Calculated properties

compound	space group	system	method	remark	result
hexagonal Zr2CSb	P63/mmc, no. 194	-	DFT-PBEsol	-	intrinsic resistivity at 300 K 22 uOhm cm
tetragonal SrPt2GeAl	I-4m2, no. 119	-	MS0	-	volume per atom 20 Å3/atom
beta-MoGe2	I4/mmm, no. 139	[001] axis strained uniaxially by -0.8%	DFT-r2SCAN	-	average Poisson strain 0.151 %
CrPd4Au	Pmmm	-	HISS	-	volume per atom 16 Å3/atom
triclinic SnCu2BeSe3S	P1, no. 1	-	DFT-HSE06	-	volume per atom 21 Å3/atom
orthorhombic CdMgSSe	Pmm2, no. 25	-	DFT-r2SCAN	without LO-TO splitting	highest-frequency Γ mode without LO–TO splitting 334 cm-1
tetragonal PdRuSc2	P4/mmm, no. 123	in the Sc2RuNi lattice	DFT-r2SCAN	-	phonon contribution to the basal-plane electrical resistivity at 300 K 6.452 uOhm cm; phonon contribution to the c-axis resistivity at 300 K 3.606 uOhm cm; electron-phonon coupling constant λ 0.089; mean free path of electrons at 300 K 39.39 nm
Y3InN	Pm-3m	-	PET-OMat-S (machine-learned potential)	-	longitudinal acoustic velocity (polycrystalline average) 5.439 km/s; aggregate shear-wave velocity V_S 3.352 km/s; Debye temperature Θ_D from the average sound velocity 390.7 K
cubic ordered Mg0.75Hg0.25Te	P-43m, no. 215	-	DFT-r2SCAN	-	D_calc 4.765 g/cc; mean NN distance 2.802 Å; cell parameter a 6.489 Å; mean Te-site bond distance (CN = 4) 2.810 Å
monoclinic Ca2SrBa3S6	Cm, no. 8	-	optB86b-vdW	doubtful: it includes the strain energy of another functional's geometry	formation enthalpy -2.3 eV/atom
tetragonal PdRhMg4	P4/mmm, no. 123	-	DFT-r2SCAN	-	electronic DOS in a window of about ±0.2 eV centered on the Fermi energy 0.332 states/eV per atom
monoclinic BiLaNa2S4	P2/m, no. 10	-	DFT-PBEsol	-	volume per atom 24 Å3/atom